Simulation summary

- trigonal Fe₂Ni (P3̄m1), (0001) facet, film 9.7 angstroms in thickness: MACE-MPA-0 (machine-learned potential) surface energy 2.6 J/m²
- B1 indium(III) phosphide, (001) facet, film 8.2 angstroms in thickness: LDA (VWN) (remark: doubtful: it includes the strain energy of another functional's geometry) surface energy 0.6 J/m²; vs measured: InP (F-43m): surface energy 0.86 J/m² ((110) face, fracture surface energy)
- cubic germanium(IV) nitride (I4̄3d): r2SCANh calculated widest gap near the Fermi level 2.904 eV, calculated gap between filled and empty levels 2.904 eV
- HfN (P63/mmc), (10-10) surface, 8.1 Å film: SevenNet-0 (machine-learned potential) surface energy 2.0 J/m²
- tetragonal BiCuSeO (P4/nmm), V(Se) (q = 0), 32-atom supercell, referenced to the pure elements: WC (remark: doubtful: it includes the strain energy of another functional's geometry) formation energy 2.7 eV
- monoclinic WMo₅ (P2/m), (100) facet, film 8.2 angstroms in thickness: EAM (force field) surface energy 2.8 J/m²
- MgCdSnGeO6 (R3): RPBE hole mass (harmonic mean over directions) 2.865 m_e, energy of mixing from MgCdSn2O6 and MgCdGe2O6 in the R3 structure 9.107 meV/atom
- AsSbSTe₂, S(As) (q = 0) in a sheet, +1.5% in-plane biaxial strain, 35-atom supercell: PBE+D3(BJ) (remark: doubtful) work function 5.8 eV
- monoclinic GaAl₄P₄As (Cm), (010) facet, film 7.9 angstroms in thickness: DFT (LDA) (remark: doubtful: it includes the strain energy of another functional's geometry) surface energy 1.0 J/m²
- CsCl-type LaHg (Pm3̄m), (110) facet, film 5.5 angstroms in thickness: DFT-PBEsol work function 2.2 eV
- monoclinic SnPb₅S₄Se₂ (P2/m), S(Pb) (q = 0) (site 3 of 3), 24-atom supercell, referenced to the pure elements: r2SCAN+rVV10 formation energy 3.0 eV
- trigonal W₂SSe₃ (P3m1): DFT-HSE06 calculated widest gap near the Fermi level 1.427 eV, calculated gap between filled and empty levels 1.427 eV